DFT results

At the mBEEF level, V4N2AsSb in P-6m2 shows a calculated band gap of 0.00 eV.
At the DFT-PBEsol level, cubic AuSbSn in F4̄3m shows a mean Fermi velocity of 6.977 10⁵ m/s, a shear modulus (Hill average) of 11.65 GPa, a Young's modulus (Hill average) of 33.31 GPa, an elastic constant C11 of 112.4 GPa, an elastic constant C12 of 62.77 GPa and an elastic constant C44 of 6.63 GPa.
According to DFT-PBEsol, tetragonal AgCdAsS₄ in I4̄ has an elastic constant C33 of 39.94 GPa, an elastic constant C44 of 20.33 GPa, a Poisson's ratio (Hill average) of 0.278, a longitudinal speed of sound in a polycrystal of 3.597 km/s, a transverse speed of sound in a polycrystal of 1.996 km/s and an elastic Debye temperature of 236.4 K.
According to DFT-HSE06, cubic CdLaYAl in F4̄3m has a density of states within about 0.2 eV of the Fermi level of 0.546 states/eV per atom, a mean Fermi velocity of 4.308 10⁵ m/s, a shear modulus (Hill average) of 34.46 GPa, a Young's modulus (Hill average) of 85.93 GPa, an elastic constant C11 of 81.38 GPa and an elastic constant C12 of 44.14 GPa.
At the r2SCAN+SOC level, hexagonal NbRu₃ in P6₃/mmc shows a formation energy of -0.14 eV per atom.
According to WC, tetragonal LaMnGa in P4/nmm (remark: not the ground state) has a magnetic moment of 0.86 μB per atom.
At the SevenNet-0 (machine-learned potential) level, orthorhombic ordered Zr₀.₅Ti₀.₅S₂ in Imma shows a volume of 21.8 Å³ per atom.
According to MS-B86bl, tetragonal In₂Pd₃Zn in P4/mmm has a density of states within about 0.2 eV of the Fermi level of 0.349 states/eV per atom.
According to optB88-vdW, orthorhombic Ba₄Pt₂ZnCuSb₄ in Imm2 (uniaxial strain ε = -3% along [001]) has a density of states within about 0.4 eV of the Fermi level of 0.249 states/eV per atom, an energy relative to the unstrained cell of 7.627 meV/atom and a uniaxial stress, positive in tension of -2.693 GPa.
At the MACE-MPA-0 (machine-learned potential) level, orthorhombic TaVCN in Imm2 shows a lowest optical phonon at the zone centre (negative if imaginary) of 126.1 cm⁻¹.
At the HISS level, tetragonal ScPdAg in I4mm shows a volume of 17.9 Å³ per atom.
According to DFT-HSE06, monoclinic HfMoSn₂S₈ in C2/m has a formation energy of -0.69 eV per atom.
According to DFT-HSE06, monoclinic Y₃Zn₂Al in C2/m has a density of states within about 0.4 eV of the Fermi level of 0.584 states/eV per atom.
At the DFT-PBEsol level, hexagonal ScAl₃O₆ in P6̄m2 shows an elastic constant C13 of 93.88 GPa, an elastic constant C33 of 334.1 GPa, an elastic constant C44 of 92.73 GPa, a Poisson's ratio (Hill average) of 0.359, a longitudinal speed of sound in a polycrystal of 8.784 km/s and a transverse speed of sound in a polycrystal of 4.119 km/s.
According to DFT-r2SCAN, tetragonal ordered Ba₀.₅Ca₁.₅Zn in P4mm has a lowest optical phonon at the zone centre (negative if imaginary) of 41.04 cm⁻¹.
At the SevenNet-0 (machine-learned potential) level, orthorhombic KGeO₂H in Cmcm (remark: without LO-TO splitting) shows a highest zone-center phonon of 1984 cm⁻¹.
At the DFT-r2SCAN level, monoclinic SbTeSe₄ in P2/m shows a formation energy of -0.04 eV per atom.
According to DFT (LDA), CdHgO2 in R-3m has a formation energy of -0.92 eV per atom.
According to DFT-PBEsol, YBi3O4Se2 in Amm2 (-1% biaxial strain in the (001) plane) has an energy relative to the unstrained cell of 2.431 meV/atom and a mean in-plane stress, positive in tension of -2.212 GPa.
According to HISS, rhombohedral RbCd₂BO₃Cl₂ in R32 has an elastic Debye temperature of 199.5 K.
At the DFT-PBEsol level, rhombohedral Y₂InS in R3̄m shows a formation energy of -1.33 eV per atom.
At the DFT-r2SCAN level, tetragonal AgAlSiS₄ in I4̄ (-0.5% biaxial strain parallel to (001)) shows a lowest optical phonon at the zone centre (negative if imaginary) of 65.20 cm⁻¹, a mean electronic relative permittivity of 4.961, a long-wavelength refractive index (mean over directions) of 2.227 and a birefringence (extraordinary less ordinary index) of -0.008.
According to PET-OMAD-S (machine-learned potential), orthorhombic AlZrTa in Cmme has a bulk modulus of 110 GPa.
According to DFT-PBEsol, B2 ScAl in Pm3̄m has a density of states within about 0.4 eV of the Fermi level of 0.505 states/eV per atom, a shear modulus (Hill average) of 45.29 GPa, a Young's modulus (Hill average) of 114.7 GPa, an elastic constant C11 of 99.36 GPa, an elastic constant C12 of 73.11 GPa and an elastic constant C44 of 96.77 GPa.
According to LAK, cubic ZrRu₃C in Pm3̄m has a density of states within about 0.2 eV of the Fermi level of 0.292 states/eV per atom.
According to DFT-HSE06, Ag2TeI4 in I4/m (+1.6% biaxial strain in the (100) plane) (remark: without LO-TO splitting) has a highest zone-center phonon of 130 cm⁻¹.
At the MACE-MPA-0 (machine-learned potential) level, tetragonal SrCa₂SnO in P4/mmm shows a lowest optical phonon at the zone centre (negative if imaginary) of 87.46 cm⁻¹.
According to HISS, tetragonal RhSn₂ in I4/mcm ((001)-plane biaxial strain: +2%, cell clamped out of plane) (remark: without LO-TO splitting) has a highest zone-center phonon of 233 cm⁻¹.
According to MS2, tetragonal ordered BaS₀.₅Te₀.₅ in P4/mmm has an energy relative to the R-3m structure of 60.07 meV/atom.
At the N12 level, hexagonal dinickel boride in P6̄2m shows a density of states within about 0.2 eV of the Fermi level of 0.581 states/eV per atom.
According to DD-RSH-CAM, tetragonal YGaO₂S in P4mm has a calculated band gap of 4.06 eV.
According to DFT-PBEsol, rhombohedral BaErB₂O₆ in R3̄ has an elastic constant C44 of 25.65 GPa, a largest spin moment on one atom of 3.070 μB, a Poisson's ratio (Hill average) of 0.334, a longitudinal speed of sound in a polycrystal of 4.909 km/s, a transverse speed of sound in a polycrystal of 2.451 km/s and an elastic Debye temperature of 342.8 K.